Calculated properties

1. CsLaMo2O8 in C2/c, Nb-on-Mo substitution (Nb_Mo): the study of a defect (r²SCAN, along one configuration coordinate) Huang-Rhys factor of the defect 21.5, acceptor emission bandwidth at RT 0.708 eV
2. Ba2In2O5 in Ima2, N on O's site: the study of a defect (r²SCAN+rVV10, along one configuration coordinate) Huang-Rhys factor of the defect 18.0, acceptor emission bandwidth at RT 0.51 eV
3. Cu2ZnGeTeS3 in Cm, Ni-on-Cu substitution (Ni_Cu): the study of a defect (r²SCAN, along one configuration coordinate) Huang-Rhys factor of the defect 5.7, acceptor emission bandwidth at RT 0.21 eV